Simulation summary

## MgBeIn2Te5 (P1, #1)
at 0 K, r²SCAN results
largest clamped electro-optic coefficient: 7.42 pm/V
constant-strain EO figure of merit n³r in the most favorable direction: 155.3 pm/V
maximum clamped n³r/ε (ε along the applied field): 14.53 pm/V

## Li2MgHgSb2 (I-42d, #122)
optB86b-vdW results
calculated bandgap energy: 0.35 eV

## LiZnB3C3 (C2/m)
r2SCAN meta-GGA results
net magnetization: 0.00 μB per atom

## LiMgRh3Zn (P-6, #174)
DFT (PBE) results
ΔEf: -0.29 eV/atom

## In2NbS2 (R3m), wavelength: 633, thickness: 10
r²SCAN, for the best-conducting or the mean polarisation results
lowest plasmon energy (best-conducting or mean polarization): 4.30 eV

## BaPdP (P2_13, #198)
PBEsol with the coupling to phonons results
electronic specific heat coefficient γ: 2.57 mJ/(mol K²)

## Li2HgSiO4 (Pnma, #62), temperature: 300, mass of: Hg, mass: 112.4
Boltzmann equation in r²SCAN, with Hg's mass set to 112.4 results
off-diagonal share of the phonon thermal conductivity at 300 K from r2SCAN Boltzmann transport with one atomic species assigned a different mass: 12 %
Γ_4ph/Γ_total of heat-carrying phonons at 300 K (r2SCAN, BTE, mass of one element changed): 12 %
mean free path Λ50 at which the normalized cumulative κ_lat reaches 0.5 (r²SCAN BTE, one element's mass modified, T = 300 K): 36.5 nm

## Rb2AuTl (Fm-3m, #225)
DFT (PBEsol) results
ħω_p (minimum over directions): 4.38 eV
largest plasma energy ħω_p along any direction: 4.38 eV
root mean square Fermi velocity: 4.76 10⁵ m/s
ρ × λ: 13.1 10⁻¹⁶ Ω m²
resistivity times electron mean free path along the axis where the product is smallest: 13.1 10⁻¹⁶ Ω m²
(ρλ)_max (worst axis): 13.1 10⁻¹⁶ Ω m²

## LiPrHoAl (F-43m, #216)
PBEsol, at 300 K with vibrations results
finite-temperature volume V at 300 K (DFT-PBEsol, vibrations included): 24.75 Å³/atom

## AuIrTe4 (P-3m1, #164)
r²SCAN+D4 results
volume: 25.0 Å³/atom

## TaI2F7 (C2/c, #15)
rev-vdW-DF2 results
volume: 21.0 Å³/atom

## Ta2BP (P6_3/mmc, #194)
r2SCAN meta-GGA results
ρ_calc: 12.00 g/cm^3
E_coh: 7.31 eV/atom
density of states at the Fermi level: 0.208 per eV per atom

## Ta2N (P-31m)
r²SCAN, for the best-conducting or the mean polarisation results
lowest plasmon energy (best-conducting or mean polarization): 21.27 eV

## Ti4ReGa3 (I4/mcm, #140)
DFT (PBE) results
ρ_calc: 7.65 g/cm^3
E_compound − E_competing phases: 32 meV atom⁻¹
E_coh: 5.02 eV/atom
density of states at the Fermi level: 0.79 per eV per atom

## SrCu2Si2 (I4/mmm)
r2SCAN meta-GGA results
flat-surface solar absorptance: 44 %
quasi-static Q_LSPR (−ε1/ε2) at 633 nm: 0.00
reflectivity R(λ = 633 nm): 41 %
luminous transmittance T_lum at a film thickness of 10 nm: 43 %

## Hf5Si3N (P6_3/mcm, #193), species: Al2O3 O2
r²SCAN+rVV10 results
energy given off on taking up solid Al2O3: 0 eV per formula unit of Al₂O₃
first-step gravimetric Al2O3 capacity: 0.0 %
exothermicity of the O2 uptake reaction: 10.65 eV per molecule
first-step gravimetric O2 capacity: 3.2 %

## Li3FeMoO5 (P-1, #2)
derived from harmonic phonons (r²SCAN+U, with PBEsol+U's Born charges) results
harmonic volumetric heat capacity at 298 K (r2SCAN+U): 3.46 MJ/(m³·K)

## LaAcBr2 (P-3m1, #164)
r²SCAN+rVV10 results
ρ_calc: 7.26 g/cm^3
E_compound − E_competing phases: 52 meV atom⁻¹
E_coh: 4.31 eV/atom
density of states at the Fermi level: 0.42 per eV per atom

## ordered Ba0.25Sr0.5Ca0.25 (P4/mmm, #123)
linear response in PBEsol results
electron-phonon interaction constant λ: 0.19

## Li6NiCo2O6F3 (P2_1/c, #14)
derived from harmonic phonons (r²SCAN+U, with PBEsol+U's Born charges) results
harmonic volumetric heat capacity at 298 K (r2SCAN+U): 3.82 MJ/(m³·K)

## MgMn2F6 (R3)
PBE+U results
ΔEf: -3.24 eV/atom

## NaCuF4 (I4/mcm, #140)
r²SCAN, of the electrons alone, at long wavelengths results
refractive index n: 1.599
optical birefringence: 0.072

## BePO2N (Cc)
r²SCAN+rVV10 results
ΔEf: -2.12 eV/atom

## MgPdAg2 (P4/mmm, #123)
phonons alone in PBEsol, at 300 K results
electron λ_mfp(300 K): 41.6 nm